Simulation summary

Na2HCl, (11-20) slab, slab thickness ca. 7 Å, Miller indices {110} referred to the underlying cubic lattice
functional: PBE
conduction band minimum below the vacuum level: 1.5 eV

rhombohedral diantimony tritelluride (Sb2Te3) (space group R-3m), nanosheet, 2 layers thick
functional: HSE06
conduction band minimum below the vacuum level: 4.2 eV